First-principles data

1. SrAu3Sn2 (space group C2/m): DFT (r2SCAN) elastic constant C46 -3.8 GPa
2. N5Si3Y (space group P2_12_12_1, No. 19), Zr replacing Y: hybrid DFT (HSE06) charge-state transition level (2-/3-) under the CBM 0.57 eV
3. Al3Au4Cu (space group I4/mmm, No. 139): DFT (r2SCAN) main component V_zz of the EFG tensor at Au 5.86 ×10²¹ V/m², η_Q(Au) 0.88
4. Sr2RuIrSi2 (space group P-4m2): DFT (r2SCAN) main component V_zz of the EFG tensor at Ir 21.4 ×10²¹ V/m², η_Q(Ir) 0.00, Ir quadrupolar coupling constant C_Q (absolute value) 423 MHz, position of the highest-frequency peak in the iridium NQR spectrum 211 MHz
5. Bi4GeSe7 (space group P-3m1, No. 164): r2SCAN + spin-orbit coupling (remark: The undoped crystal's own electrons and holes change the coefficient by 10 μV/K or more up to 10¹⁸ per cm³ at 300 K, up to 10¹⁹ at 600 K and up to 10²⁰ at 900 K, and the second set's often at heavier doping and lower temperature too. Those values, of which some even have their sign reversed, hang on the gap, and on giving electrons and holes the same relaxation time. r2SCAN usually makes a gap too narrow. HSE06 gives these bands a gap of 0.23 eV) S_undoped(600 K) -45 μV/K, S_undoped(900 K) -43 μV/K
6. Hf3O8Zr (space group I-42m, No. 121), N replacing O, 8i site at (0.25, 0.25, 0.1), under the growth conditions most favorable for the defect: r2SCAN with HSE06 band edges (remark: further charges may be stable) ΔE_f(q = +3) with the Fermi energy at the VBM -4.25 eV, ΔE_f(q = +2) with the Fermi energy at the VBM -2.27 eV, ΔE_f(q = +1) with the Fermi energy at the VBM -0.40 eV, ΔE_f(q = 0) with the Fermi energy at the VBM 2.68 eV, ΔE_f(q = -1) with the Fermi energy at the VBM 4.26 eV
7. chalcopyrite BeSnAs2 (space group I-42d), Sn on As's site: DD-RSH-CAM charge-state transition level (+/0) referenced to the VBM 0.10 eV, charge-state transition level (+/0) under the CBM 1.23 eV, charge-state transition level (0/-) referenced to the VBM 0.53 eV, charge-state transition level (0/-) under the CBM 0.80 eV
8. GeO6Sc2Zn (space group R3, No. 146): DFT (r2SCAN) m* (hole polaron) 5.2 m_0
9. CrGeOS (space group P1, No. 1): DFT (r2SCAN) shortest Ge–O distance 1.81 angstrom, shortest Cr–O distance 2.00 angstrom, shortest Cr–S distance 2.45 angstrom
10. CuGaSe2 (space group P3m1): DFT (r2SCAN) phonon contribution to the Helmholtz free energy (T = 200 K) -1 meV/atom
11. B2CrFe (space group Pmc2_1, No. 26): r2SCAN + spin-orbit coupling orbital moment per Cr atom (M ∥ c) 0.005 Bohr magnetons, orbital moment per Fe atom (M ∥ c) 0.039 Bohr magnetons, m_orb(Cr) for M ∥ a 0.008 Bohr magnetons, m_orb(Fe) for M ∥ a 0.036 Bohr magnetons
12. C6Cl2N2S2Se2 (space group P2_1/c, No. 14): r2SCAN+rVV10 shifted to the HSE06 gap refractive index at a wavelength of 589 nm 1.60
13. CoIrLa6Pt2 (space group R3, No. 146), 193Ir nuclear gamma resonance (NGR) spectrum: DFT (r2SCAN) Ir quadrupole splitting 0.04 mm/s, main component V_zz of the EFG tensor at Ir 0.25 ×10²¹ V/m², η_Q(Ir) 0.00
14. BaAl4O7 (space group Pnma), Eu on Ba's site, in the growth that favours it most: r2SCAN with HSE06 band edges ΔE_f(q = +1) with the Fermi energy at the VBM -1.63 eV, ΔE_f(q = 0) with the Fermi energy at the VBM 0.75 eV
15. spinel MgSc2S4(110) on a cubic C(110) substrate: r2SCAN+rVV10 separation work 0.75 J/m^2, dipole-induced potential shift at the interface -0.34 eV
16. KCeHg2Br8 (space group P-1): r2SCAN+rVV10 main component V_zz of the EFG tensor at Hg -37.7 ×10²¹ V/m², η_Q(Hg) 0.30
17. bismuth orthovanadate (space group Pbcn, No. 60), vanadium-on-Bi antisite defect: r2SCAN with HSE06 band edges (remark: further charges may be stable) charge-state transition level (2+/+) referenced to the VBM 1.68 eV, charge-state transition level (2+/+) under the CBM 2.05 eV, charge-state transition level (+/0) referenced to the VBM 2.39 eV, charge-state transition level (+/0) under the CBM 1.35 eV, charge-state transition level (0/-) referenced to the VBM 2.87 eV, charge-state transition level (0/-) under the CBM 0.87 eV
18. KRhS3V (space group P2_1/m, No. 11): r2SCAN shifted to the HSE06 gap α_direct at λ = 589 nm 39 per μm
19. FeIr2Si (space group P4/mmm, No. 123): DFT (r2SCAN) main component V_zz of the EFG tensor at Ir 6.99 ×10²¹ V/m², η_Q(Ir) 0.00, Ir quadrupolar coupling constant C_Q (absolute value) 138 MHz, position of the highest-frequency peak in the iridium NQR spectrum 69.0 MHz
20. trigonal Si3N4(10-10)/cubic PbSe(111) heterointerface: r2SCAN+rVV10 with HSE06 band edges (remark: this method missed its lab check) barrier height for electrons going from PbSe to Si3N4 4.30 eV
21. C20H12F4N2 (space group P2_1/c, No. 14): r2SCAN+rVV10 shifted to the HSE06 gap ideal solar cell efficiency η (thickness L = 0.5 μm, direct absorption) 2.3 %
22. CrNiPtV (space group Pmmm, No. 47): DFT (r2SCAN) main component V_zz of the EFG tensor at Pt 4.41 ×10²¹ V/m², η_Q(Pt) 0.56
23. Ca6PtSb2 (space group P-62m): r2SCAN+rVV10 incompressibility 44 GPa
24. Zn(0001) on TiSi(210) (FeB structure): r2SCAN+rVV10 interfacial work of adhesion (bounded above by 2γ of the metal) 1.51 J/m^2
25. CuMgZn2S4 (space group I-42m): hybrid DFT (HSE06) computed band gap 0.49 eV
26. CuIrTe4 (space group C2/m, No. 12): r2SCAN+rVV10 main component V_zz of the EFG tensor at Ir 6.93 ×10²¹ V/m², η_Q(Ir) 0.10
27. Cs6AuBr3F2 (space group C2/m): r2SCAN+rVV10 main component V_zz of the EFG tensor at Au 3.78 ×10²¹ V/m², η_Q(Au) 0.81, Au quadrupolar coupling constant C_Q (absolute value) 50.0 MHz, position of the highest-frequency peak in the gold NQR spectrum 27.6 MHz
28. IrLa8Ni2 (space group C2/m, No. 12): DFT (r2SCAN) Ir quadrupolar coupling constant C_Q (absolute value) 450 MHz, position of the highest-frequency peak in the iridium NQR spectrum 228 MHz
29. CuZnGaSe3 (space group Cm): GW (G₀W₀@r2SCAN) computed minimum direct band gap 1.27 eV, computed electronic band gap E_g with SOC included 1.26 eV, computed minimum direct band gap with spin-orbit coupling 1.26 eV
30. LaTaIr2Al (space group I-4m2): DFT (r2SCAN) main component V_zz of the EFG tensor at Ir -22.4 ×10²¹ V/m², η_Q(Ir) 0.98, Ir quadrupolar coupling constant C_Q (absolute value) 442 MHz, position of the highest-frequency peak in the iridium NQR spectrum 254 MHz
31. anti-K2NiF4-type Bi2Ca4O, interstitial Ca, at the allowed chemical potentials that minimize its formation energy: r2SCAN+rVV10 with HSE06 band edges (remark: further charges may be stable) ΔE_f(q = +2) with the Fermi energy at the VBM -0.10 eV, ΔE_f(q = +1) with the Fermi energy at the VBM 1.30 eV
32. AuGa3Mg4 (space group P4/mmm, No. 123): DFT (r2SCAN) Au quadrupolar coupling constant C_Q (absolute value) 35.6 MHz, position of the highest-frequency peak in the gold NQR spectrum 17.8 MHz